When a single O vacancy in the near-interface region of an amorphous SiO2/(-201)-oriented β-Ga2O3 structure (β-Ga2O3, d = 1.0 Å from interface 1) is calculated with r2SCAN (remark: one site in one model; shallow levels aren't counted), the most stable charge state q with Fermi level at the valence-band maximum of β-Ga2O3 is 2 e.